We ran DFT-r2SCAN on the neutral point defect V_Zn in La13Zn2 [P-1, #2] (30-atom host supercell) and found that its DOS within ~0.4 eV of E_F is 1.373 states/eV per atom.